Calculated properties

At the r2SCAN level, orthorhombic La5Co2Al3 (Cmcm) shows an average atomic basin volume of lanthanum from Bader analysis of 27.1 Å3, an average atomic basin volume of cobalt from Bader analysis of 22.7 Å3 and an average atomic basin volume of aluminum from Bader analysis of 24.6 Å3.
At the r2SCAN level, hexagonal V4InC2P (P-6m2) shows an average atomic basin volume of vanadium from Bader analysis of 9.1 Å3, an average atomic basin volume of indium from Bader analysis of 21.9 Å3, an average atomic basin volume of carbon from Bader analysis of 11.2 Å3 and an average atomic basin volume of phosphorus from Bader analysis of 16.2 Å3.
At the r2SCAN+U level, monoclinic Sr6Co2RuO12 (C2/m) shows an average atomic basin volume of strontium from Bader analysis of 16.1 Å3, an average atomic basin volume of cobalt from Bader analysis of 7.1 Å3, an average atomic basin volume of ruthenium from Bader analysis of 9.3 Å3 and an average atomic basin volume of oxygen from Bader analysis of 13.2 Å3.
According to r2SCAN, Au2ZnAl (C2/m) has an average atomic basin volume of gold from Bader analysis of 22.3 Å3, an average atomic basin volume of zinc from Bader analysis of 11.5 Å3 and an average atomic basin volume of aluminum from Bader analysis of 7.1 Å3.
According to r2SCAN+rVV10, monoclinic K2NaUTe4 (P2/m) has an average atomic basin volume of potassium from Bader analysis of 22.7 Å3, an average atomic basin volume of sodium from Bader analysis of 10.0 Å3, an average atomic basin volume of uranium from Bader analysis of 22.4 Å3 and an average atomic basin volume of tellurium from Bader analysis of 51.9 Å3.
According to r2SCAN+rVV10, trigonal WSeS (P-3m1) has an average atomic basin volume of tungsten from Bader analysis of 13.4 Å3, an average atomic basin volume of selenium from Bader analysis of 23.1 Å3 and an average atomic basin volume of sulfur from Bader analysis of 21.5 Å3.
According to r2SCAN+U, rhombohedral YCd2NpO6 (R3) has an average atomic basin volume of yttrium from Bader analysis of 12.4 Å3, an average atomic basin volume of cadmium from Bader analysis of 15.4 Å3, an average atomic basin volume of neptunium from Bader analysis of 15.0 Å3 and an average atomic basin volume of oxygen from Bader analysis of 14.1 Å3.
According to r2SCAN, tetragonal La2YAu2 (P4/mbm) has an average atomic basin volume of lanthanum from Bader analysis of 24.4 Å3, an average atomic basin volume of yttrium from Bader analysis of 25.7 Å3 and an average atomic basin volume of gold from Bader analysis of 33.3 Å3.
According to r2SCAN, orthorhombic Y2Sc3Ge4 (Pnma) has an average atomic basin volume of yttrium from Bader analysis of 16.6 Å3, an average atomic basin volume of scandium from Bader analysis of 11.9 Å3 and an average atomic basin volume of germanium from Bader analysis of 30.4 Å3.
According to r2SCAN+rVV10, C13H15NO5 (P-1) has an average atomic basin volume of carbon from Bader analysis of 9.2 Å3, an average atomic basin volume of hydrogen from Bader analysis of 5.5 Å3, an average atomic basin volume of oxygen from Bader analysis of 16.0 Å3 and an average atomic basin volume of nitrogen from Bader analysis of 10.8 Å3.
At the r2SCAN+rVV10 level, tetragonal La2NiRhBi4 (P-4m2) shows an average atomic basin volume of lanthanum from Bader analysis of 23.0 Å3, an average atomic basin volume of nickel from Bader analysis of 15.7 Å3, an average atomic basin volume of rhodium from Bader analysis of 20.5 Å3 and an average atomic basin volume of bismuth from Bader analysis of 32.1 Å3.
According to r2SCAN, cubic La6Pt13Zn4 (Im-3m) has an average atomic basin volume of lanthanum from Bader analysis of 20.0 Å3, an average atomic basin volume of platinum from Bader analysis of 21.9 Å3 and an average atomic basin volume of zinc from Bader analysis of 13.7 Å3.
At the r2SCAN level, SrSiTeO6 (P-31c) shows an average atomic basin volume of strontium from Bader analysis of 17.5 Å3, an average atomic basin volume of silicon from Bader analysis of 2.6 Å3, an average atomic basin volume of tellurium from Bader analysis of 8.6 Å3 and an average atomic basin volume of oxygen from Bader analysis of 14.5 Å3.
According to r2SCAN, orthorhombic Pd2SnSb (Pmma) has an average atomic basin volume of palladium from Bader analysis of 19.1 Å3, an average atomic basin volume of tin from Bader analysis of 20.6 Å3 and an average atomic basin volume of antimony from Bader analysis of 22.6 Å3.
At the r2SCAN level, hexagonal Cs3NaOs2O9 (P63/mmc) shows an average atomic basin volume of cesium from Bader analysis of 31.3 Å3, an average atomic basin volume of sodium from Bader analysis of 9.1 Å3, an average atomic basin volume of osmium from Bader analysis of 9.6 Å3 and an average atomic basin volume of oxygen from Bader analysis of 14.9 Å3.
According to r2SCAN, EuTa2O6 (Pnma) has an average atomic basin volume of europium from Bader analysis of 17.1 Å3, an average atomic basin volume of tantalum from Bader analysis of 9.2 Å3 and an average atomic basin volume of oxygen from Bader analysis of 13.5 Å3.